Computed values

Crystal; Case; Functional; Remark; Quadrupole coupling C_Q of ¹⁷O [MHz]; Field-gradient asymmetry η
amorphous InGaZnO4 with a low mass density of 5.24 g cm⁻³; "O atom (of a hydroxyl; neighbours In at 2.17 Å (which has 6 O), In at 2.17 Å (6 O); H at 0.973 Å; 0.97 Å from the defect) at interstitial H (charge +1; as a hydroxyl; nearest metals In at 2.4 Å, In at 2.6 Å, Ga at 2.9 Å, Ga at 3.0 Å and Zn at 3.2 Å)"; LAK on r2SCAN geometries; "such values missed their lab check; a learned potential made the glass"; -6.10; 0.59